Simulation summary

DFT (r2SCAN) run on Ag2PtSr5 (No. 15) finished: intraband plasma frequency = 2.11 eV, √⟨v_F²⟩ = 3.36 ×10⁵ m/s, ρ0λ product = 39.4 ×10⁻¹⁶ Ω m², min. plasma freq. = 1.95 eV, largest intraband plasma frequency = 2.20 eV, ρλ product along the best axis = 37.4 ×10⁻¹⁶ Ω m²
DFT (r2SCAN) run on TaFe2Si (No. 63) finished: average Bader volume of Fe = 12.4 Å3, average Bader volume of Ta = 14.2 Å3, average Bader volume of Si = 13.2 Å3
DFT (r2SCAN) run on Y3In4 (R-3) finished: unscreened free-electron (Drude) plasma energy = 2.72 eV, unscreened plasma energy (minimum over polarisation directions) = 2.54 eV, lowest plasmon excitation energy = 12.43 eV, plasmonic quality factor −ε1/ε2 at 633 nm = 0.17, percentage of solar radiation absorbed by an opaque slab = 39 %, T_lum (film thickness 10 nm) = 23 %
DFT (r2SCAN) run on GaZn2LiSe4 (No. 121) finished: me* = 0.19 m₀
DFT (r2SCAN) run on Sn2GaPd9 (No. 123) finished: intraband plasma frequency = 3.63 eV, √⟨v_F²⟩ = 3.44 ×10⁵ m/s, ρ0λ product = 14.9 ×10⁻¹⁶ Ω m², min. plasma freq. = 3.58 eV, largest intraband plasma frequency = 3.65 eV, ρλ product along the best axis = 14.9 ×10⁻¹⁶ Ω m²
r2SCAN+U run on CoNi2NaO6 (No. 12) finished: mean Bader effective charge QB of Na = 0.91 e, mean Bader effective charge QB of Ni = 1.53 e, mean Bader effective charge QB of Co = 1.51 e, mean Bader effective charge QB of O = -0.91 e
r2SCAN+rVV10 run on BiNaRb2 (No. 194) finished: rubidium 4p occupation number per atom = 6.0, mean energy of the filled rubidium 4p states measured from the valence band edge = -12.22 eV, bismuth 6s occupation number per atom = 1.8, mean energy of the filled bismuth 6s states measured from the valence band edge = -9.11 eV, bismuth 6p occupation number per atom = 4.7, mean energy of the filled bismuth 6p states measured from the valence band edge = -0.51 eV
DFT (r2SCAN) run on In3Au2CuY2Ca (No. 38) finished: absorption cross section per unit volume of a small sphere in water from 400 to 700 nm = 19 μm²/μm³, absorption cross section per unit volume of a small sphere in water from 700 to 1350 nm = 4.1 μm²/μm³
DFT (r2SCAN) run on CaPt5Ge2 (Immm) finished: ε′(633 nm) = -0.27, imaginary part of the relative permittivity at 633 nm = 22
DFT (r2SCAN) run on Tl2Ag2HgF6 (C2/m) finished: volume per atom = 17.5 Å3/atom
DFT (r2SCAN) run on MgGa2Ge2 (P-3m1) finished: orbital-resolved DOS at EF for Ga 4s (eV⁻¹ per Ga atom) = 0.13, orbital-resolved DOS at EF for Ga 4p (eV⁻¹ per Ga atom) = 0.092, orbital-resolved DOS at EF for Ge 4s (eV⁻¹ per Ge atom) = 0.045, orbital-resolved DOS at EF for Ge 4p (eV⁻¹ per Ge atom) = 0.28
r2SCAN+rVV10 run on CdTlIBr2 (No. 11) finished: mh* along c = 0.49 m₀, hole effective mass along the b axis = 2.0 m₀, hole effective mass along a* = 14 m₀
r2SCAN+U+rVV10 run on InMn2Rb2Cl7 (No. 139) finished: net magnetic moment μ = 0.00 μB per atom
r2SCAN+U run on MnZn2CaF8 (No. 82) finished: formation enthalpy = -3.08 eV atom⁻¹
DFT (r2SCAN) run on Co5Ta4Sb5 (No. 82) finished: stiffness coefficient c16 = 3.6 GPa
DFT (r2SCAN) run on Al4Ir2RuLa (No. 166) finished: formation enthalpy = -0.85 eV atom⁻¹